Calculated properties

1. RbK3(TeO3)2 (space group P-3): r²SCAN Rb 4p PDOS per atom integrated over occupied states 6.0, DOS-weighted average of E − E_VBM over occupied Rb 4p states -9.16 eV, K 3p PDOS per atom integrated over occupied states 6.0, DOS-weighted average of E − E_VBM over occupied K 3p states -11.68 eV, Te 5s PDOS per atom integrated over occupied states 1.2, DOS-weighted average of E − E_VBM over occupied Te 5s states -7.93 eV
2. tetragonal intermetallic Y2Au2Pb (space group #136): r²SCAN Y 4d PDOS per atom integrated over occupied states 2.1, normalized first moment of the occupied Y 4d projected density of states about EF -2.69 eV, Au 5d PDOS per atom integrated over occupied states 9.6, normalized first moment of the occupied Au 5d projected density of states about EF -5.23 eV, Pb 6s PDOS per atom integrated over occupied states 1.6, normalized first moment of the occupied Pb 6s projected density of states about EF -8.82 eV
3. PdAlF6 (space group P-1): r²SCAN Pd 4d PDOS per atom integrated over occupied states 7.9, DOS-weighted average of E − E_VBM over occupied Pd 4d states -2.82 eV, Al 3p PDOS per atom integrated over occupied states 0.5, DOS-weighted average of E − E_VBM over occupied Al 3p states -5.07 eV, F 2p PDOS per atom integrated over occupied states 5.6, DOS-weighted average of E − E_VBM over occupied F 2p states -3.78 eV
4. monoclinic C8H12Cl6N4O2Re (space group #14): r²SCAN+rVV10 N 2p PDOS per atom integrated over occupied states 3.1, DOS-weighted average of E − E_VBM over occupied N 2p states -5.64 eV, H 1s PDOS per atom integrated over occupied states 0.5, DOS-weighted average of E − E_VBM over occupied H 1s states -7.32 eV, Cl 3p PDOS per atom integrated over occupied states 5.5, DOS-weighted average of E − E_VBM over occupied Cl 3p states -2.63 eV
5. Cs2LiLuAs2 (space group Ibam): r²SCAN+rVV10 Cs 5p PDOS per atom integrated over occupied states 5.9, DOS-weighted average of E − E_VBM over occupied Cs 5p states -9.51 eV, Lu 5d PDOS per atom integrated over occupied states 2.0, Lu 4f PDOS per atom integrated over occupied states 14, DOS-weighted average of E − E_VBM over occupied Lu 4f states -4.32 eV, As 4s PDOS per atom integrated over occupied states 1.6
6. hexagonal intermetallic Sc6MnGa2 (space group #189): r²SCAN Ga 4p PDOS per atom integrated over occupied states 2.8, normalized first moment of the occupied Ga 4p projected density of states about EF -1.77 eV
7. hexagonal intermetallic Y3IrPt2Sn3 (space group #189): r²SCAN Sn 5s PDOS per atom integrated over occupied states 1.3, normalized first moment of the occupied Sn 5s projected density of states about EF -7.84 eV, Sn 5p PDOS per atom integrated over occupied states 2.9, normalized first moment of the occupied Sn 5p projected density of states about EF -3.01 eV
8. rhombohedral thallium silver cerium bromide (TlAg2CeBr6) (space group #146): r²SCAN+U Ce 4f PDOS per atom integrated over occupied states 1.2, DOS-weighted average of E − E_VBM over occupied Ce 4f states -0.16 eV, Br 4p PDOS per atom integrated over occupied states 5.4, DOS-weighted average of E − E_VBM over occupied Br 4p states -2.38 eV
9. Li5Ni3Mn2O10 (space group P-1): r²SCAN+U Ni 3d PDOS per atom integrated over occupied states 8.2, DOS-weighted average of E − E_VBM over occupied Ni 3d states -3.05 eV, Mn 3d PDOS per atom integrated over occupied states 4.8, DOS-weighted average of E − E_VBM over occupied Mn 3d states -4.15 eV, O 2p PDOS per atom integrated over occupied states 5.1, DOS-weighted average of E − E_VBM over occupied O 2p states -3.08 eV
10. CaLa8Co4 (space group C2/m): r²SCAN La 5d PDOS per atom integrated over occupied states 2.3, normalized first moment of the occupied La 5d projected density of states about EF -1.57 eV, La 4f PDOS per atom integrated over occupied states 0.2, normalized first moment of the occupied La 4f projected density of states about EF -1.43 eV, Co 3d PDOS per atom integrated over occupied states 8.0, normalized first moment of the occupied Co 3d projected density of states about EF -1.67 eV
11. ScNiSn3 (space group Cmmm): r²SCAN Sc 3d PDOS per atom integrated over occupied states 1.9, normalized first moment of the occupied Sc 3d projected density of states about EF -1.68 eV, Ni 3d PDOS per atom integrated over occupied states 9.0, normalized first moment of the occupied Ni 3d projected density of states about EF -2.40 eV, Sn 5s PDOS per atom integrated over occupied states 1.4, normalized first moment of the occupied Sn 5s projected density of states about EF -8.03 eV
12. orthorhombic iridium zinc silicide (Ir6Zn5Si) (space group #71): r²SCAN Ir 5d PDOS per atom integrated over occupied states 8.4, normalized first moment of the occupied Ir 5d projected density of states about EF -2.65 eV, Zn 3d PDOS per atom integrated over occupied states 10, normalized first moment of the occupied Zn 3d projected density of states about EF -6.99 eV, Si 3p PDOS per atom integrated over occupied states 2.9, normalized first moment of the occupied Si 3p projected density of states about EF -5.21 eV
13. monoclinic C10H5Cl4NS2 (space group #4): r²SCAN+rVV10 S 3p PDOS per atom integrated over occupied states 3.8, DOS-weighted average of E − E_VBM over occupied S 3p states -3.48 eV, Cl 3p PDOS per atom integrated over occupied states 5.0, DOS-weighted average of E − E_VBM over occupied Cl 3p states -3.43 eV
14. Y5Ru2In (space group I4/mcm): r²SCAN In 5p PDOS per atom integrated over occupied states 2.7, normalized first moment of the occupied In 5p projected density of states about EF -1.62 eV
15. Lu2Ir2O7 (space group Fd-3m): r²SCAN Lu 5d PDOS per atom integrated over occupied states 1.1, normalized first moment of the occupied Lu 5d projected density of states about EF -4.84 eV, Lu 4f PDOS per atom integrated over occupied states 14, normalized first moment of the occupied Lu 4f projected density of states about EF -3.66 eV, Ir 5d PDOS per atom integrated over occupied states 6.7, normalized first moment of the occupied Ir 5d projected density of states about EF -3.24 eV
16. rhombohedral terbium nickel iodide (Tb7NiI12) (space group #148): r²SCAN+rVV10 Tb 5d PDOS per atom integrated over occupied states 2.1, Ni 3d PDOS per atom integrated over occupied states 8.6, DOS-weighted average of E − E_VBM over occupied Ni 3d states -2.67 eV, I 5p PDOS per atom integrated over occupied states 5.3, DOS-weighted average of E − E_VBM over occupied I 5p states -4.42 eV